α-cristobalite SiO2(101) with 4.9 single silanols per nm², band of the O-H stretch of OH bonded to Hf and Si (one mode per cell) at the reacting site before the step O-HfCl(OH)2* + H2O → O-Hf(OH)3* + HCl (earlier: HfCl4 binds at O-H and loses Cl as HCl, then H2O replaces the grafted group's Cl with OH, releasing HCl (twice)), 1.6 nm² cell by PBEsol (remark: not checked against measurements; rough, from few k-points) → in-plane infrared intensity I_x + I_y per cell 180 km/mol
amorphous InGaZnO4 with 6.9 OH per nm², band of the bend of OH bonded to Ga and W (the highest in wavenumber of 3 such; 2 modes per cell) at the reacting site after the step O-WF5* + H2O → O-WF4(OH)* + HF (earlier: WF6 binds at O-H and loses F as HF), 1.2 nm² cell by PBEsol (remark: not checked against measurements; one small patch, and a learned potential made the glass; the product may have lower forms; rough, from few k-points) → in-plane infrared intensity I_x + I_y per cell 420 km/mol
β-Si₃N₄(0001) covered with NH₂ (6.0 nm⁻²) and NH (6.0 nm⁻²), band of the Si-C stretch of CH3 bonded to Si (the lower in wavenumber of 2 such; one mode per cell) at the reacting site after the step N-H* + SiMe2(NMe2)2 → N-SiMe(NMe2)2* + CH4, cell area 1.5 nm² by PBEsol (remark: not checked against measurements; the product may have lower forms) → absolute IR intensity A per cell (E-field perpendicular to the surface) 4.0 km/mol
Ru(0001) with 0.25 ML of O in hcp hollows, (2×2), band of the rock of CH3 bonded to C (mixed with the twist of CH2 bonded to C and two Ru; the 4th highest in wavenumber of 4 such; one mode per cell) at the reacting site after the step ZnEt2 → ZnEt* + Et*, cell area 1.0 nm² by PBEsol (remark: not checked against measurements; the product may have lower forms) → absolute IR intensity A per cell (E-field perpendicular to the surface) 0.0 km/mol
OH/H-terminated Si(100)-(2×1) (one of each per dimer, all OH on the same side of the dimer row), band of the Si-O stretch of OH bonded to Si (3 modes per cell) at the reacting site before the step O-H* + HfCl4 → O-HfCl3* + HCl, cell area 1.2 nm² by rev-vdW-DF2 (remark: not checked against measurements) → absolute IR intensity A per cell (E-field perpendicular to the surface) 170 km/mol